(2×1) dimer reconstruction of silicon (100) bearing one chemisorbed hydrogen atom on each dimer atom, reaction Si-H* + GaEt3 → Si-GaEt2* + C2H6 (ligand exchange on a hydrogen-ended surface), 1.18 nm² cell; r2SCAN+rVV10 (remark: not checked against measurements); activation energy from the adsorbed state: 0.90 eV; E_TS relative to the separated reactants: 0.25 eV; backward activation energy from the adsorbed product complex: 1.59 eV; maximum rise in energy from any state to a later one on the full reaction and desorption profile: 0.90 eV
α-cristobalite SiO2(101) with a single-silanol density of 4.9 × 10^14 cm⁻², etch step (*O)3Si(OH) + HF(g) → (*O)3SiF + H2O(g) (HF replacing OH), 1.63 nm² cell; r2SCAN+rVV10 (remark: this method missed its lab check on barriers); activation energy from the adsorbed state: 1.22 eV; TS energy relative to separated reactants: 0.52 eV; backward barrier from the adsorbed product state: 1.15 eV